[r²SCAN+rVV10] C14H11ClN2O4S (P21): atomic volume = 10.1 Å³/atom
[r²SCAN+U] monoclinic Na₂CrF₅ (C2/c, No. 15): atomic volume = 13.0 Å³/atom
[r²SCAN+rVV10] triclinic Cs₂TeSe₈ (P1̄, No. 2): atomic volume = 33.9 Å³/atom
[r²SCAN] orthorhombic YMg₂In₃ (Cmmm, No. 65): atomic volume = 23.6 Å³/atom
[r²SCAN] Cs3SrPu2O9 (Cm): atomic volume = 17.9 Å³/atom
[r²SCAN] monoclinic Lu₄C₇ (P2₁/c, No. 14): atomic volume = 13.3 Å³/atom
[r²SCAN] Na2Hf(BO3)2 (R-3): atomic volume = 11.1 Å³/atom
[r²SCAN] half-Heusler MgNiSb: atomic volume = 18.3 Å³/atom
[r²SCAN] rhombohedral Ba₂Ni₅Zn₁₂ (R3̄m, No. 166): atomic volume = 16.0 Å³/atom
[r²SCAN+U] triclinic RaCrP₂O₇ (P1̄, No. 2): atomic volume = 13.8 Å³/atom
[r²SCAN+rVV10] Rb5KH6 (C2/m): atomic volume = 25.6 Å³/atom
[r²SCAN] Na4NpTa3N8 (R-3m): atomic volume = 12.5 Å³/atom